When triclinic TlHS₄ [P1̄] is calculated with r2SCAN+rVV10, the formation enthalpy is -0.11 eV/atom.
When hexagonal Ti₇Co₃ [P6₃mc] is calculated with r2SCAN, the formation enthalpy is -0.13 eV/atom.
We ran r2SCAN+U on Zn2Ni3SbO8 [R-3m] and found that its formation enthalpy is -1.49 eV/atom.
When La2Pd3PtGa2 [P3m1] is calculated with r2SCAN, the formation enthalpy is -0.93 eV/atom.
We ran r2SCAN on monoclinic Rb₂KScF₆ [P2₁/c] and found that its formation enthalpy is -3.57 eV/atom.
When MgFeRh14 [P4/mmm] is calculated with r2SCAN, the formation enthalpy is -0.08 eV/atom.
When orthorhombic AuS₂Br [C222₁] is calculated with r2SCAN+rVV10, the formation enthalpy is -0.08 eV/atom.
When tetragonal InAlF₄ [P4/mmm] is calculated with r2SCAN, the formation enthalpy is -3.16 eV/atom.
We ran r2SCAN+U+rVV10 on KCuMoCl6 [C2/c] and found that its formation enthalpy is -1.31 eV/atom.
We ran r2SCAN on Mn4GeSiC2 [P-6m2] and found that its formation enthalpy is -0.10 eV/atom.
We ran r2SCAN on monoclinic Sc₂Hf₃Zr₂ [C2/m] and found that its formation enthalpy is 0.06 eV/atom.
When monoclinic ScZn₄Al [C2/m] is calculated with r2SCAN, the formation enthalpy is -0.26 eV/atom.
When Ti5Ga2Sn2 [P21/c] is calculated with r2SCAN, the formation enthalpy is -0.42 eV/atom.
We ran r2SCAN on tetragonal NiPd₄Cu [P4/mmm] and found that its formation enthalpy is -0.05 eV/atom.
We ran r2SCAN on orthorhombic TiMoCo₆ [Pmm2] and found that its formation enthalpy is -0.01 eV/atom.
We ran r2SCAN+U+rVV10 on trigonal Cs₂CuVCl₆ [P3̄m1] and found that its formation enthalpy is -1.71 eV/atom.
We ran r2SCAN+U on monoclinic AgMgNiCl₆ [C2/c] and found that its formation enthalpy is -1.18 eV/atom.
We ran r2SCAN on Zr3Rh5 [Cmmm] and found that its formation enthalpy is -0.86 eV/atom.
We ran r2SCAN+U on tetragonal Sr₂La₂CuMnO₈ [P4/mmm] and found that its formation enthalpy is -2.81 eV/atom.
When MgMnAu2 [P4/mmm] is calculated with r2SCAN, the formation enthalpy is -0.46 eV/atom.
When trigonal Bi₃Te₂Se [P3̄m1] is calculated with r2SCAN+rVV10, the formation enthalpy is -0.28 eV/atom.
When rhombohedral Al₂Hf₅N₃ [R3̄m] is calculated with r2SCAN, the formation enthalpy is -1.31 eV/atom.
We ran r2SCAN+rVV10 on tetragonal K₂RaSnPo₄ [I4̄2m] and found that its formation enthalpy is -0.95 eV/atom.
We ran r2SCAN on tetragonal W₂FeIr₉ [P4/mmm] and found that its formation enthalpy is -0.29 eV/atom.